At the DFT-r2SCAN level, Ni3Rh2B2 in C2/m, monoclinic shows a universal elastic anisotropy (A_U) of 0.77.